Y2Se3 (yttrium sesquiselenide) (space group C2/m, No. 12), +1.5% (001) biaxial strain | PBEsol | wavenumber of the lowest-lying optical phonon at the Brillouin zone centre (negative if imaginary) 73.58 cm^-1
BiLiOSe (space group P4/nmm, No. 129) | r²SCAN+D3(BJ) (remark: without LO-TO splitting) | highest optical phonon frequency at Γ 482 cm^-1
NaGeP (space group P3m1, No. 156) | HSE06 | calculated bandgap energy 1.15 eV
Rb4ClBr3 (space group Pm-3m, No. 221), under uniaxial strain of +2.4% in the [110] direction, other dimensions fixed | HSE06 | wavenumber of the lowest-lying optical phonon at the Brillouin zone centre (negative if imaginary) 33.74 cm^-1
quartz (silicon dioxide) (space group P3221, No. 154), applied [1-100]–[0001] shear of +6.75% | r²SCAN | wavenumber of the lowest-lying optical phonon at the Brillouin zone centre (negative if imaginary) 120.2 cm^-1
RhVO4 (rhodium orthovanadate) (space group I41md, No. 109), fixed RhTaO4 cell | MGGAC | calculated smallest direct gap 0.726 eV
VTaB4 (space group P6/mmm, No. 191) | PBEsol | bulk modulus B 307 GPa
HfSr2O4 (space group Pbam, No. 55), +3% (001) biaxial strain | HSE06 | maximum distance from O to its first-shell neighbors 2.162 angstrom | strain along the (001) plane normal -1.263 %